## NiAl4Si (P4/mmm)
LAK results
formation enthalpy: -0.18 eV atom⁻¹

## Mo3HfCN3 (P4mm, No. 99)
AM05 results
remark: doubtful: it includes the strain energy of another functional's geometry
formation enthalpy: -0.51 eV atom⁻¹

## ordered Mg0.75Cd0.25O (P-43m, No. 215)
DFT-r2SCAN results
formation enthalpy: -2.45 eV atom⁻¹

## LuOsH6 (R-3m, No. 166)
DFT-r2SCAN results
formation enthalpy: -0.17 eV atom⁻¹

## TaCoGe (P4/nmm, No. 129)
AM05 results
remark: doubtful: it includes the strain energy of another functional's geometry
formation enthalpy: -0.44 eV atom⁻¹

## ordered Ga2Si0.5Ge1.5O7 (R-3m, No. 166)
DFT (LDA) results
remark: doubtful: it includes the strain energy of another functional's geometry
formation enthalpy: -2.07 eV atom⁻¹

## Rh3Al5 (Cmm2, No. 35)
SOGGA results
formation enthalpy: -0.65 eV atom⁻¹

## ordered Si0.5Ge0.375Sn0.125 (P3m1, No. 156)
vdW-DF2 results
formation enthalpy: 0.11 eV atom⁻¹

## Ta3TiW4 (P4/mmm, No. 123)
DFT-PBEsol results
formation enthalpy: -0.05 eV atom⁻¹

## WIr3O8 (R-3)
DFT (LDA) results
formation enthalpy: -1.46 eV atom⁻¹

## Cu2PbGeCl6 (R-3, No. 148)
DFT-r2SCAN results
formation enthalpy: -0.87 eV atom⁻¹

## LaZnGa (P4/nmm, No. 129)
DFT-r2SCAN results
formation enthalpy: -0.49 eV atom⁻¹